DFT results

| crystal | case | theory | closest O···Zr contact, O of the molecule to Zr of the surface [Å] | closest O···H contact, O of the molecule to H of the surface [Å] | sum of the Bader net atomic charges over the adsorbed molecule [e] |
|---|---|---|---|---|---|
| hydroxylated monoclinic ZrO2(-111), with 4.5 bridging OH per nm² | dicarbonyl(methylcyclopentadienyl)(nitrosyl)molybdenum adsorbed, 1.33 nm² cell | r2SCAN+rVV10 | 2.52 | 1.96 | -0.01 |